When an O atom (bonded to 3 In and 1 Ga; 3.19 Å from the defect) at an O vacancy (charge +2; the missing O was bonded to 2 In, 1 Ga and 1 Zn; nearest metals Ga at 2.3 Å, In at 2.3 Å, In at 2.5 Å, Zn at 2.7 Å and In at 3.6 Å) in amorphous In-Ga-Zn oxide (In:Ga:Zn = 4:1:1) is calculated with LAK on r2SCAN geometries (remark: such values missed their lab check; a learned potential made the glass; includes a lasting rearrangement of the glass), the ¹⁷O quadrupolar coupling constant C_Q is 3.65 MHz.
When the gas-phase silylation Ir(acac)(cod) + SiH4 → Ir(SiH3)(cod) + Hacac (Hacac: acetylacetone (enol), acac: acetylacetonate, cod: 1,5-cyclooctadiene) is calculated with transition-state theory with Eckart tunneling on ωB97M-V//ωB97X-D3(BJ) (remark: not checked against measurements; in ωB97M-V at 300 °C it's limited by the products' separation, so only an upper bound), the common logarithm of the high-pressure limiting rate coefficient in cm³ molecule⁻¹ s⁻¹ at 100 °C is -29.4, the common logarithm of the high-pressure limiting rate coefficient in cm³ molecule⁻¹ s⁻¹ at 200 °C is -24.4, the common logarithm of the high-pressure limiting rate coefficient in cm³ molecule⁻¹ s⁻¹ at 300 °C is -21.2 and the common logarithm of the high-pressure limiting rate coefficient in cm³ molecule⁻¹ s⁻¹ at 400 °C is -19.5.
We ran vdW-DF2 on GaMe3 adsorbed on TiN(111), with a full layer of O in the places of the next N, and H on one O in three (associative (non-dissociative) adsorption at 1.08 nm⁻²) (remark: not checked against measurements; an idealized termination) and found that its adsorption energy, defined as E(adsorbate/surface) − E(surface) − E(free adsorbate) is -0.82 eV.
We ran LAK ΔSCF on r2SCAN geometries on a Mo atom (bonded to 3 Al at 2.63 to 3.09 Å and 10 Mo at 2.68 to 3.23 Å; in the electrode's outer plane) in a stack of amorphous Al₂O₃ MIM capacitor with Mo(110) electrodes (remark: atoms' shifts narrowly missed their lab check; one small model of the interface; the stack has a lower, rebuilt form) and found that its binding energy of the molybdenum 3d5/2 core level from the Fermi energy, calibrated using one experimental line is 227.98 eV and its XPS binding-energy shift of Mo 3d referenced to the average line in the electrode's interior is -0.15 eV.
We ran r2SCAN+rVV10 on polar orthorhombic (Pca21) HfO2 with La on 12.5% of the cation sites and F on 6.25% of the anion sites (stress-free, one quasi-random Hf28La4O60F4 cell, uniform polarization reversal with the polar and spacer layers swapping roles) (remark: not checked against measurements; another path to the same state is lower) and found that its polarization switching barrier is 95.7 meV per formula unit.
When an O atom (neighbours In at 2.15 Å (which has 6 O), In at 2.18 Å (5 O), In at 2.24 Å (4 O), In at 2.42 Å (5 O); 2.91 Å from the defect) at an O vacancy holding one H (charge +1; as H on metal; the missing O was bonded to 3 In; nearest metals In at 1.9 Å, In at 2.0 Å, In at 2.9 Å, In at 3.6 Å and In at 3.7 Å) in glassy In₂O₃ is calculated with r2SCAN ΔSCF (remark: not checked against measurements; a learned potential made the glass; without the cell's charged background, about 0.2 eV higher per unit of positive charge), the ΔE_B(O 1s) with respect to the pristine-film O average is 0.31 eV.
When the reaction O-H* + AlMe3 → O-AlMe2* + CH4 (first ligand exchange) on a-SiO₂ at a surface coverage of 4.1 OH/nm² (periodic cell with a 1.45 nm² cross section) is calculated with r2SCAN+rVV10 (remark: one patch of a glass that a learned potential made), the ε_HOMO of the starting slab relative to the vacuum level is -8.14 eV, the position of the initial slab's lowest empty electronic state relative to E_vac is -1.94 eV and the change in the supercell dipole moment along the outward surface normal from the pre-reaction surface to the TS is 0.02 e Å.
When CaPtSi in P2₁/c, monoclinic (DFT-r2SCAN optimised structure, b_0 < a_0 < c_0) is calculated with r2SCAN + Boltzmann transport with a constant mean free path (remark: this method missed its lab check; the bands' parts of the mean Hall coefficient nearly cancel, so unequal scattering could change even its sign), the apparent carrier density 1/(e·abs(⟨R_H⟩)) at 295 K is 2.22 ×10²² cm⁻³ and the μ_H(295 K) per nm of mean free path is 0.766 cm²/(V s).